r2SCANh run on Bi4Ti3O12 in Pc finished: static dielectric constant = 90 [experiment: Bi4Ti3O12 (phase not stated): static permittivity 112 (298 K, at 1 kHz)]
Meep, on r2SCAN run on ScZrRu2 in Fm-3m finished: wire-grid extinction ratio at 248 nm = 31.2 dB, wire-grid transmittance at 248 nm = 52 %
G0W0 from r2SCAN run on CoBe2 in I4/mmm finished: lifetime of electrons at 2 eV by G0W0 = 5.6 fs, inelastic mean free path of electrons at 2 eV by G0W0 = 4.2 nm, inelastic mean free path of electrons at 5 eV by G0W0 = 1.6 nm, lifetime of holes at 2 eV by G0W0 = 3.0 fs, inelastic mean free path of holes at 2 eV by G0W0 = 0.7 nm
r²SCAN run on HfTi2N3 (103) surface in Immm finished: surface energy = 1.5 J/m²
r²SCAN run on CuHg2AlTe4 in Pmn21 finished: net magnetic moment = 0.0 μB per atom
HSE run on Rb2KMoCl6 in Fm-3m finished: birefringence at 193 nm on HSE06's bands = 0.014, refractive index at 193 nm on HSE06's bands = 2.02
r²SCAN run on CrB-type ScSi finished: resistivity at 300 K of a square wire 8 nm wide in r2SCAN, with any correction for spin-orbit coupling = 13.5 μΩ cm, Drude lifetime of the electrons at 300 K in r2SCAN, with any correction for spin-orbit coupling = 17.2 fs, phonon-limited resistivity at 77 K by Ziman's formula in r2SCAN, with any correction for spin-orbit coupling = 1.43 μΩ cm, plasma energy in r2SCAN, with any correction for spin-orbit coupling = 4.01 eV, rise of the phonon-limited resistivity with temperature at 300 K in r2SCAN, with any correction for spin-orbit coupling = 0.411 % per K, ratio of the highest to the lowest resistivity by direction = 5.42
r²SCAN run on DyFe2B2 in I4/mmm (remark: 4f moments left out; the magnetic order is undecided) finished: largest atomic moment = 1.71 μB, magnetisation = 0.59 T, size of the spin polarisation at Fermi level = 0.00 %, lead of parallel spins over the best other order = 3 meV per magnetic atom
r²SCAN run on CuMgInTe3 in Cm finished: lattice thermal conductivity along a at 300 K by the Boltzmann equation in r2SCAN = 5.74 W/(m K), lattice thermal conductivity along b at 300 K by the Boltzmann equation in r2SCAN = 7.33 W/(m K), lattice thermal conductivity along c at 300 K by the Boltzmann equation in r2SCAN = 5.64 W/(m K), free path beyond which half of the heat is carried at 300 K by the Boltzmann equation in r2SCAN = 109.2 nm, mean lattice thermal conductivity with one isotope of each element at 300 K by the Boltzmann equation in r2SCAN = 6.39 W/(m K), share of the heat-carrying phonons' scattering that is by four-phonon collisions at 300 K by the Boltzmann equation in r2SCAN = 17.8 %
derived from Berry phases for the Born charges (r2SCAN+U) run on NaV2O4 in Pmmn finished: largest principal Born charge of V = 8.71 e
r²SCAN run on InTi3N2 in P63/mmc finished: theoretical band gap = 0.0 eV
r2SCAN+D4 run on SiS in Cmc21 finished: formation energy = -0.5 eV per atom
r²SCAN run on MoPd3 in Pmmn finished: resistivity at 300 K of a square wire 8 nm wide in r2SCAN, with any correction for spin-orbit coupling = 10.7 μΩ cm, Drude lifetime of the electrons at 300 K in r2SCAN, with any correction for spin-orbit coupling = 15.0 fs, phonon-limited resistivity at 77 K by Ziman's formula in r2SCAN, with any correction for spin-orbit coupling = 2.55 μΩ cm, plasma energy in r2SCAN, with any correction for spin-orbit coupling = 4.37 eV, rise of the phonon-limited resistivity with temperature at 300 K in r2SCAN, with any correction for spin-orbit coupling = 0.363 % per K, ratio of the highest to the lowest resistivity by direction in r2SCAN, with any correction for spin-orbit coupling = 5.79
perturbation theory (r2SCAN) run on ordered MoTe0.5Se1.5 in P3m1 finished: electronic permittivity, as AMSET was given it = 13.8
GGA-PBEsol run on MnP-type NiSi (012) surface in Pnma, spin-unpolarized finished: surface energy = 2.0 J/m²
Boltzmann equation in r2SCAN run on CaHgO2 in R-3m finished: share of the lattice thermal conductivity that is tunnelling between modes at 300 K by the Boltzmann equation in r2SCAN = 0.99 %, ratio of the best direction's lattice thermal conductivity to the worst's at 300 K by the Boltzmann equation in r2SCAN = 1.49, lattice thermal conductivity in its worst direction at 300 K by the Boltzmann equation in r2SCAN = 14.49 W/(m K), mean width of the phonons, as a share of their frequency, at 300 K by the Boltzmann equation in r2SCAN = 2.16 %, mean lattice thermal conductivity in r2SCAN at 300 K = 16.8 W/(m K)